α-cristobalite SiO2(101) with a single-silanol density of 4.9 nm⁻², band of the O-H stretch of OH bonded to Si (one mode per cell) at the reacting site before the step O-SiMe3* + InMe3 → O-InMe2* + SiMe4 (earlier: SiMe3(NMe2) binds at O-H and loses NMe2 as HNMe2), 1.6 nm² per periodic cell; r2SCAN+rVV10 (remark: not checked against measurements); infrared intensity per cell for polarization perpendicular to the surface 31 km/mol
otherwise clean Si(111)-2×2 with adatoms, band of the bend of GeH bonded to three Si (2 modes per cell) at the reacting site before the step Cl* + H* → HCl(g) (at an adatom and the nearest rest atom (Si-Cl and Ge-H)), 1.5 nm² per periodic cell; GGA-PBEsol (remark: not checked against measurements); infrared intensity per cell for polarization perpendicular to the surface 0.0 km/mol
NH2/NH-terminated β-Si3N4(0001) (6.0 NH2 nm⁻², 6.0 NH nm⁻²), band of the C-H stretch of CH3 bonded to N (mixed with the antisymmetric C-H stretch of CH3 bonded to N; the higher in wavenumber of 2 such; 2 modes per cell) at the reacting site before the step N-Hf(NH2)(NMe2)2* + NH3 → N-Hf(NH2)2(NMe2)* + HNMe2 (earlier: Hf(NMe2)4 binds at N-H and loses NMe2 as HNMe2, then NH3 replaces the grafted group's NMe2 with NH2, releasing HNMe2), 1.5 nm² per periodic cell; r2SCAN+rVV10 (remark: not checked against measurements); infrared intensity per cell for polarization perpendicular to the surface 15 km/mol